* AsBiSr₃ in Pmmn: r2SCAN+SOC directionally averaged hole effective mass (harmonic mean) 0.633 m_e
* O₈Pt₃Zn₂ in C2/m: DFT-r2SCAN directionally averaged hole effective mass (harmonic mean) 1.569 m_e
* CaGa2AsPO7 in R3: DFT-HSE06 (remark: doubtful) directionally averaged hole effective mass (harmonic mean) 8.084 m_e
* MgZn3Se3Te in R3m: DFT (LDA) directionally averaged hole effective mass (harmonic mean) 0.227 m_e
* MgPSe₃ in R3̄: r2SCAN+rVV10 (remark: doubtful: differences from other cells or methods may come from unequal k-meshes, smearings or other settings) directionally averaged hole effective mass (harmonic mean) 0.834 m_e
* Ag₄Ga₄SSe₇ in P1: DFT-HSE06 directionally averaged hole effective mass (harmonic mean) 0.344 m_e, mixing energy relative to AgGaS₂ and AgGaSe₂ in the Pna21 structure 1.377 meV per atom
* Ge₃PbSTe₃ in Cm: MGGAC directionally averaged hole effective mass (harmonic mean) 0.269 m_e
* Al₃GaIn₂P₆ in Cm: DFT-r2SCAN (remark: doubtful) directionally averaged hole effective mass (harmonic mean) 0.328 m_e
* CHf₂N₄ in P3̄m1: DFT-r2SCAN directionally averaged hole effective mass (harmonic mean) 1.383 m_e
* Br₆LiRb₂Rh in P3̄m1: MS1 (remark: doubtful) directionally averaged hole effective mass (harmonic mean) 2.853 m_e
* Mo₂S₅Se₅W₃ in Cm, 2D sheet, 1-layer: r2SCAN+D3(BJ) directionally averaged hole effective mass (harmonic mean) 0.478 m_e
* GeO₆Si₂ in Ima2: DFT-PBEsol (remark: doubtful) directionally averaged hole effective mass (harmonic mean) 4.920 m_e
* CdMgO₄Zn₂ in Pmmm: DFT-PBEsol directionally averaged hole effective mass (harmonic mean) 1.807 m_e, polycrystalline shear modulus in the Voigt-Reuss-Hill approximation 70.88 GPa, polycrystalline Young's modulus (Hill) 186.3 GPa, maximum zone-centre phonon frequency ω_max of the modelled cell 540.0 1/cm, νH 0.314, isotropic aggregate VP 6.328 km s⁻¹
* Al₆As₅P in Cm: DFT (LDA) directionally averaged hole effective mass (harmonic mean) 0.246 m_e
* Bi2Sb2STe5 in P2/m, sheet, 2 layers: r2SCAN+rVV10 directionally averaged hole effective mass (harmonic mean) 0.477 m_e
* ordered WS₁.₅Te₀.₅ in C2/m, 2D sheet, 3 monolayers: r2SCAN+D3(BJ) directionally averaged hole effective mass (harmonic mean) 0.716 m_e